Simulation summary

1. Mg2VO4Br [Pbcm]: DD-r2SCANH with spin-orbit coupling DD-r2SCANH minimum direct gap minus fundamental gap 0.00 eV
2. high-temperature clinoenstatite (MgSiO3) [C2/c]: DD-r2SCANH DD-r2SCANH minimum direct gap minus fundamental gap 0.15 eV
3. Sr2MgUO6 [P21/c]: DD-r2SCANH with spin-orbit coupling DD-r2SCANH minimum direct gap minus fundamental gap 0.00 eV
4. Cs2RbYF6 [Fm-3m]: DD-r2SCANH with spin-orbit coupling DD-r2SCANH minimum direct gap minus fundamental gap 0.02 eV
5. CdAl4Sb4S [R3m]: DD-r2SCANH with spin-orbit coupling DD-r2SCANH minimum direct gap minus fundamental gap 0.00 eV
6. HgZn4S5 [R3m]: DD-r2SCANH with spin-orbit coupling DD-r2SCANH minimum direct gap minus fundamental gap 0.00 eV
7. SrLaCl5 [C2/c]: DD-r2SCANH with spin-orbit coupling DD-r2SCANH minimum direct gap minus fundamental gap 0.02 eV
8. Ba4SnS5 [R-3m]: DD-r2SCANH with spin-orbit coupling DD-r2SCANH minimum direct gap minus fundamental gap 0.43 eV
9. WN2 [Fd-3m]: DD-r2SCANH with spin-orbit coupling DD-r2SCANH minimum direct gap minus fundamental gap 0.00 eV
10. ZrWO5 [C2/c]: DD-r2SCANH with spin-orbit coupling DD-r2SCANH minimum direct gap minus fundamental gap 0.04 eV
11. Sr2CdP2 [Cmc2_1]: DD-r2SCANH with spin-orbit coupling DD-r2SCANH minimum direct gap minus fundamental gap 0.00 eV
12. HfO2 [Pca2_1]: DD-r2SCANH with spin-orbit coupling DD-r2SCANH minimum direct gap minus fundamental gap 0.28 eV